We ran harmonic transition-state theory on r²SCAN+rVV10//rev-vdW-DF2 on the reaction Ru(CH3)Cp(CO)2* → Ru(CH3)(CO)2* + (Cp)* on Ru(0001) precovered with 7.5 NH per nm² (surface cell area 1.59 nm²) (remark: the same calculation in rev-vdW-DF2 missed its lab check on clean surfaces' barriers; the layer has a lower arrangement that the search missed; DFT didn't follow the whole path; an earlier saddle may be higher; may be too fast, as any rise to the separated fragments isn't counted) and found that its log10 of the forward rate constant in s⁻¹ (200 °C) is -5.5, its log10 of the forward rate constant in s⁻¹ (300 °C) is -2.3, its log10 of the forward rate constant in s⁻¹ (400 °C) is 0.0 and its log10 of the reaction probability per collision from the gas (300 °C, if the layer doesn't block it) is 0.0. When the reaction CH3OH* → CH3* + OH* on Rh(211) precovered with 1.7 hfac per nm² (1.78 nm² cell, hfac: hexafluoroacetylacetonate) is calculated with harmonic transition-state theory on r²SCAN+rVV10//rev-vdW-DF2 (remark: the same calculation in rev-vdW-DF2 missed its lab check on clean surfaces' barriers; the layer has a lower arrangement that the search missed; the search may have missed a lower arrangement of the layer; the slab's lower magnetic state isn't used), the log10 of the forward rate constant in s⁻¹ (200 °C) is -2.0, the log10 of the forward rate constant in s⁻¹ (300 °C) is 0.7, the log10 of the forward rate constant in s⁻¹ (400 °C) is 2.6 and the log10 of the backward rate constant in s⁻¹ (300 °C, per site at unit coverages) is -6.4. We ran harmonic transition-state theory on rev-vdW-DF2 on the elementary step Si₂H₆(ad) → SiH₃SiH₂(ad) + H(ad) on acac-modified Mo(110) (ligand density 2.3 nm⁻²) (1.75 nm² cell, acac: acetylacetonate) (remark: this method missed its lab check on clean surfaces' barriers; it may split as it lands; the layer has a lower arrangement that the search missed; further bonds break past the saddle) and found that its log10 of the forward rate constant in s⁻¹ (200 °C) is 13.0, its log10 of the forward rate constant in s⁻¹ (300 °C) is 13.1 and its log10 of the forward rate constant in s⁻¹ (400 °C) is 13.1. We ran harmonic transition-state theory on rev-vdW-DF2 on the bond-breaking step CH₃CH₂OH* → CH₃CH₂O* + hydrogen adatom on iridium (111) with a preadsorbed CO density of 7.8 nm⁻² (surface cell area 1.03 nm²) (remark: this method missed its lab check on clean surfaces' barriers; the layer rearranges into a higher form than its reference, and a lower one may exist) and found that its log10 of the forward rate constant in s⁻¹ (200 °C) is 6.6, its log10 of the forward rate constant in s⁻¹ (300 °C) is 7.7, its log10 of the forward rate constant in s⁻¹ (400 °C) is 8.4 and its log10 of the backward rate constant in s⁻¹ (300 °C, per site at unit coverages) is 8.8. We ran harmonic transition-state theory on r²SCAN+rVV10//rev-vdW-DF2 on the surface reaction CHNH_ads → CNH_ads + H_ads on RuAl(110), Al/Ru termination (remark: the same calculation in rev-vdW-DF2 missed its lab check on barriers; the slab's lower magnetic state isn't used) and found that its log10 of the forward rate constant in s⁻¹ (200 °C) is 8.1, its log10 of the forward rate constant in s⁻¹ (300 °C) is 9.2, its log10 of the forward rate constant in s⁻¹ (400 °C) is 10.1 and its log10 of the backward rate constant in s⁻¹ (300 °C, per site at unit coverages) is 6.0.